Computed values

| Formula | System | Method | Remark | Result |
|---|---|---|---|---|
| C diffusion along the Σ5 (001) twist grain boundary in fcc Rh | - | DFT-PBEsol | the same calculation in r2SCAN missed its lab check; may depend on the cell's width | Q along [-130] (formation + migration) 1.15 eV; minimum activation energy over directions, referenced to bulk diffusion -0.67 eV; activation energy in the easiest direction minus the bulk value, plus the segregation energy -1.30 eV |
| GB diffusion of Co in fcc Cu, Σ9 (221)[1-10] symmetric tilt boundary | - | DFT-PBEsol | the same calculation in r2SCAN missed its lab check | Q along [1-10] (formation + migration) 1.16 eV; Q along [11-4] (formation + migration) 1.16 eV; minimum activation energy over directions, referenced to bulk diffusion -1.20 eV; activation energy in the easiest direction minus the bulk value, plus the segregation energy -1.20 eV |
| O diffusion along the coherent interface of Rh(111) with Ru(0001) | 1:1 coincidence cell, rotation angle 0°, Ru strained by -0.6% and -0.6% | DFT-PBEsol | the same calculation in r2SCAN missed its lab check; an idealized interface | Q along [-101] (formation + migration) 1.55 eV; Q along [1-21] (formation + migration) 1.55 eV; minimum activation energy over directions, referenced to bulk diffusion 0.07 eV; activation energy in the easiest direction minus the bulk value, plus the segregation energy -0.18 eV |
| S diffusion in fcc Ag (bulk) | - | DFT-PBEsol | the same calculation in r2SCAN missed its lab check | activation energy of diffusion, E_a, with any defect formation energy included 1.38 eV |